At the DFT (r2SCAN) level, Be2SiON2 (P63mc) shows a formation energy of -1.9 eV per atom.

At the DFT (r2SCAN) level, TaSi$_{2}$N$_{4}$ (P6$_{3}$/mmc) shows a shear modulus of 81.2 GPa and a Young's modulus of 195 GPa.

At the DFT (r2SCAN) level, PtGaSi (R-3m) shows a magnetic moment of 0.0 μB per atom.

According to DFT (r2SCAN), Fe4Al3Ge (I4/mmm) has a magnetic moment of 0.0 μB per atom.

At the DFT (r2SCAN) level, GaCu$_{2}$Mn$_{6}$ (I4/mmm) shows a magnetic moment of 0.0 μB per atom.

According to DFT (r2SCAN), WSr$_{2}$O$_{4}$S (P$\bar{1}$) has a formation energy of -2.7 eV per atom.

According to r²SCAN+rVV10, VTe$_{2}$ (Pa$\bar{3}$) has a magnetic moment of 1.0 μB per atom.

According to DFT (r2SCAN), the (001) α-Cu$_{2}$BaS$_{2}$ surface (remark: perhaps lowered by a distortion) has a surface energy of 0.6 J/m².